Simulation summary

In2Al4Se5S (space group Cm) by rVV10 -> bulk modulus 27 GPa
Mg₃BeP₂N₆ (space group P1, #1) by PBEsol -> static dielectric constant 10